Computed values

With LC-ωPBE + transition-state theory with a kT/h prefactor, we obtain for a N3≡Ga• dangling bond near the Al2O3/Al0.25Ga0.75N(0001) interface (0.9 Å into the Al0.25Ga0.75N from interface 1, the Ga face, (0001), of Al0.25Ga0.75N against Al2O3, total charge 0, reaction: Ga• + NH3 → Ga-NH2 + H) (remark: one path at one site in one model; the released atom ends up bonded, not free; not checked against measurements) a log10 of the ZPE-corrected reverse rate constant in s⁻¹ at 125 °C of 7.4 and a log10 of the ZPE-corrected reverse rate constant in s⁻¹ at 400 °C of 9.9.

Calculations on a regular O atom near the interface of amorphous HfO2 on amorphous InGa3Zn2O8 (0.9 Å into the amorphous HfO2 from interface 2, total charge +1, reaction: O-H → H on another O, sought towards the channel's middle) with HISS + transition-state theory with a kT/h prefactor (remark: one path at one site in one model; not checked against measurements) yield a log10 of the ZPE-corrected reverse rate constant in s⁻¹ at 125 °C of 4.8 and a log10 of the ZPE-corrected reverse rate constant in s⁻¹ at 400 °C of 8.3.

Calculations on a Ga dangling bond (backed by two As and one O) near the interface of Al2O3 on Ga-terminated GaAs(001) (0.5 Å into the GaAs from interface 2, the lower cation-terminated (001) face of GaAs against Al2O3, total charge 0, reaction: Ga• + H2O → Ga-OH + H) with r²SCAN + transition-state theory with a kT/h prefactor (remark: one path at one site in one model; the released atom ends up bonded, not free; the products have a lower arrangement; not checked against measurements) yield a log10 of the ZPE-corrected reverse rate constant in s⁻¹ at 125 °C of 7.3 and a log10 of the ZPE-corrected reverse rate constant in s⁻¹ at 400 °C of 9.8.

With HISS + transition-state theory with a kT/h prefactor, we obtain for a Ge dangling bond (backed by three O) near the interface of GeO2 on Ge(001) (3.7 Å into the amorphous GeO2 from interface 2, total charge 0, reaction: Ge-H + H2O → Ge-OH + H2) (remark: one path at one site in one model; the products have a lower arrangement; not checked against measurements) a log10 of the ZPE-corrected reverse rate constant in s⁻¹ at 125 °C of -9.8 and a log10 of the ZPE-corrected reverse rate constant in s⁻¹ at 400 °C of -0.3.

With RPBE + transition-state theory with a kT/h prefactor, we obtain for a Si dangling bond (backed by two N and one O) near the interface of Si4O5N2 on Si(001) (4.1 Å into the amorphous Si4O5N2 from interface 1, total charge 0, reaction: Si-F + H2O → Si-OH + HF) (remark: one path at one site in one model; an end point may not be fully relaxed; the path dips below its end; the products have a lower arrangement; not checked against measurements) a log10 of the ZPE-corrected reverse rate constant in s⁻¹ at 125 °C of 2.4 and a log10 of the ZPE-corrected reverse rate constant in s⁻¹ at 400 °C of 6.9.

With r²SCAN+rVV10 + transition-state theory with a kT/h prefactor, we obtain for a Ga dangling-bond centre with two As and one O neighbours near the interface of Al2O3 and cation-terminated In0.5Ga0.5As(001) (0.5 Å into the In0.5Ga0.5As from interface 2, the lower cation-terminated (001) face of In0.5Ga0.5As against Al2O3, total charge 0, reaction: Ga-H + H′2 → Ga-H′ + HH′) (remark: one path at one site in one model; not checked against measurements) a log10 of the ZPE-corrected reverse rate constant in s⁻¹ at 125 °C of 4.5 and a log10 of the ZPE-corrected reverse rate constant in s⁻¹ at 400 °C of 8.2.

With r²SCAN + transition-state theory with a kT/h prefactor, we obtain for O vacancy near the amorphous HfO2/amorphous Al2O3 interface (1.9 Å into the amorphous HfO2 from interface 1, total charge +2, reaction: H in the O vacancy + H on a nearby anion → the vacancy + H2) (remark: one path at one site in one model; not checked against measurements) a log10 of the ZPE-corrected reverse rate constant in s⁻¹ at 125 °C of -17.1 and a log10 of the ZPE-corrected reverse rate constant in s⁻¹ at 400 °C of -4.6.

Calculations on O vacancy near the amorphous SiO2/amorphous InGaZnO4 interface (model 2) (0.5 Å into the amorphous InGaZnO4 from interface 1, total charge +2, reaction: H in the O vacancy + H on a nearby anion → the vacancy + H2) with HISS + transition-state theory with a kT/h prefactor (remark: one path at one site in one model; an end point may not be fully relaxed; not checked against measurements) yield a log10 of the ZPE-corrected reverse rate constant in s⁻¹ at 125 °C of 1.1 and a log10 of the ZPE-corrected reverse rate constant in s⁻¹ at 400 °C of 6.1.

With HSE06 + transition-state theory with a kT/h prefactor, we obtain for an O-vacancy defect near the Hf0.5Zr0.5O2(100) (orthorhombic)/SiO2 (amorphous) interface (5.0 Å into the amorphous SiO2 from interface 1, total charge +1, reaction: Si-H-Si → Si-Si + H on a nearby anion) (remark: one path at one site in one model; the end differs between HSE06 and r2SCAN; not checked against measurements) a log10 of the ZPE-corrected reverse rate constant in s⁻¹ at 125 °C of 7.7 and a log10 of the ZPE-corrected reverse rate constant in s⁻¹ at 400 °C of 10.0.

Calculations on an O vacancy near the HfO2/SiO2/Si0.75Ge0.25(001) interface (Si0.75Ge0.25 strained to Si) (0.7 Å into the amorphous SiO2 from interface 1, the upper (001) face of Si0.75Ge0.25 against SiO2, total charge 0, reaction: Si-Si + H2 → Si-H + H-Si) with r²SCAN+rVV10 + transition-state theory with a kT/h prefactor (remark: one path at one site in one model; not checked against measurements) yield a log10 of the ZPE-corrected reverse rate constant in s⁻¹ at 125 °C of -14.9 and a log10 of the ZPE-corrected reverse rate constant in s⁻¹ at 400 °C of -3.3.

With r²SCAN + transition-state theory with a kT/h prefactor, we obtain for a regular O atom near the interface of amorphous Al2O3 on amorphous InGaZn4O7 (0.7 Å into the amorphous Al2O3 from interface 1, total charge +1, reaction: O-H → H on another O, sought towards the channel's middle) (remark: one path at one site in one model; not checked against measurements) a log10 of the ZPE-corrected reverse rate constant in s⁻¹ at 125 °C of 10.2 and a log10 of the ZPE-corrected reverse rate constant in s⁻¹ at 400 °C of 11.5.

With RPBE + transition-state theory with a kT/h prefactor, we obtain for a regular Si-Si bond near the SiO2/Si0.75Ge0.25(001) interface with Si0.75Ge0.25 strained to Si (1.6 Å into the Si0.75Ge0.25 from interface 1, total charge 0, reaction: Si-Si + H2 → Si-H + H-Si) (remark: one path at one site in one model; not checked against measurements) a log10 of the ZPE-corrected reverse rate constant in s⁻¹ at 125 °C of -2.9 and a log10 of the ZPE-corrected reverse rate constant in s⁻¹ at 400 °C of 3.8.

Calculations on an N vacancy near the interface of Si3N4 on the polar faces of GaN (0.8 Å into the GaN from interface 2, the N face, (000-1), of GaN against Si3N4, total charge +1, reaction: the N vacancy + H2 → 2 H on its cations) with r²SCAN + transition-state theory with a kT/h prefactor (remark: one path at one site in one model; the H2 is bound to the site; not checked against measurements) yield a log10 of the ZPE-corrected reverse rate constant in s⁻¹ at 125 °C of -3.4 and a log10 of the ZPE-corrected reverse rate constant in s⁻¹ at 400 °C of 3.5.

Calculations on an O vacancy near the interface of orthorhombic Hf0.5Zr0.5O2(100) on amorphous Al2O3 (0.7 Å into the amorphous Al2O3 from interface 1, total charge +2, reaction: H in the O vacancy + H on a nearby anion → the vacancy + H2) with r²SCAN + transition-state theory with a kT/h prefactor (remark: one path at one site in one model; not checked against measurements) yield a log10 of the ZPE-corrected reverse rate constant in s⁻¹ at 125 °C of 10.7 and a log10 of the ZPE-corrected reverse rate constant in s⁻¹ at 400 °C of 11.9.

With HSE06 + transition-state theory with a kT/h prefactor, we obtain for O vacancy near the amorphous HfO2/amorphous In3GaZn2O8 interface (2.9 Å into the amorphous In3GaZn2O8 from interface 1, total charge +1, reaction: H in the O vacancy → the vacancy + H on a nearby anion) (remark: one path at one site in one model; the products have a lower arrangement; not checked against measurements) a log10 of the ZPE-corrected reverse rate constant in s⁻¹ at 125 °C of 4.0 and a log10 of the ZPE-corrected reverse rate constant in s⁻¹ at 400 °C of 7.8.

With LC-ωPBE + transition-state theory with a kT/h prefactor, we obtain for a carbon dangling bond back-bonded to three silicon atoms near the interface of Al2O3 with the (0001) face of 4H-SiC (0.9 Å into the 4H-SiC from interface 2, the C face, (000-1), of 4H-SiC against Al2O3, total charge 0, reaction: C• + H2 → C-H + H) (remark: one path at one site in one model; the released atom ends up bonded, not free; the products have a lower arrangement; the same calculation in HSE06 missed its lab check) a log10 of the ZPE-corrected reverse rate constant in s⁻¹ at 125 °C of 9.0 and a log10 of the ZPE-corrected reverse rate constant in s⁻¹ at 400 °C of 10.8.